DFT results

| compound | space group | case | method | frequency below which heat is carried in 100 nm grains (50%) [cm-1] | frequency below which heat is carried in 100 nm grains (90%) [cm-1] |
|---|---|---|---|---|---|
| Y(SeO₄)F | #12 | absolute temperature 300 K | r²SCAN | 69 | 302 |
| Ba₂YFe₃O₈ | #123 | absolute temperature 300 K | r²SCAN+U | 104 | 351 |
| Sr₄SnSe₅ | #79 | absolute temperature 300 K | r²SCAN+rVV10 | 74 | 136 |
| LiNbO3-type magnesium metatitanate | - | absolute temperature 600 K | r²SCAN | 136 | 331 |
| YAsS₃ | #40 | absolute temperature 600 K | r²SCAN+rVV10 | 41 | 159 |
| CoSb₂O₄ | #84 | absolute temperature 600 K | r²SCAN+U | 52 | 325 |
| Mg₃NF₃ | #221 | absolute temperature 600 K | r²SCAN | 163 | 369 |
| VSiF₆ | #148 | absolute temperature 600 K | r²SCAN+U | 75 | 273 |